Computed values

Formula  Symmetry  System  Method  Remark  Result  measured
Y4Co4Ga  C2/m, monoclinic  (010)-oriented surface, 4.0 Å slab  HSE06  doubtful: it includes the strain energy of another functional's geometry  surface energy 1.22 J/m^2  -
RbNbI5Cl  P1, triclinic  -  PBEsol  doubtful  reciprocal of the direction-averaged inverse hole effective mass 0.612 m_e  -
Mg3Se2Te  Cc  Sb substituting for Te, 1 in 8  PBEsol+SOC  -  total magnetic moment per cell 0.926 Bohr magnetons; largest local magnetic moment (spin contribution) 0.217 Bohr magnetons; maximum on-site orbital magnetic moment (absolute value) 0.023 Bohr magnetons  -
Ti5Nb  Amm2, orthorhombic  -  r2SCAN  -  heat of formation 0.06 eV/atom  -
Ta10Nb  C2/m, monoclinic  -  SevenNet-l3i5 (machine-learned potential)  -  heat of formation 0.00 eV/atom  -
ordered Hf0.5Ti0.5N  P63/mmc, hexagonal  (11-20)-oriented surface, 4.6 Å slab  r2SCAN+SOC  doubtful: it includes the strain energy of another functional's geometry  surface energy 2.76 J/m^2  -
Hf5AlPb2  -  (101) film, about 7 Å thick, with Sn for the outermost Pb  PBEsol  -  average nearest-neighbor distance ⟨dNN⟩ 2.860 angstrom; thickness d from the bottommost to the topmost atom 6.277 angstrom; substituent–host nearest-neighbor distance in the film 2.918 angstrom  -
CuInCl4  I-4, tetragonal  neutral indium-on-copper antisite, 30-atom supercell, referenced to the pure elements  HSE06  doubtful: it includes the strain energy of another functional's geometry  formation energy E_f 0.41 eV  -
Y2HfGa2  P4/mbm, tetragonal  (100)-oriented surface, 18.2 Å slab  LDA  -  workfunction 3.35 eV  -
t-Te  -  (0001)-oriented surface, 7.9 Å slab  HSEsol  -  workfunction 5.24 eV  Te (hexagonal, P3121): work function = 4.95 eV
Cd4HgS4Se  Imm2, orthorhombic  (010)-oriented surface, 6.3 Å slab  HISS  -  computed energy band gap 2.47 eV  -
Pt2S2SeTe  P2/m  neutral S-on-Se antisite, 24-atom cell, from the pure elements  mBEEF  doubtful: it includes the strain energy of another functional's geometry  formation energy E_f 0.06 eV  -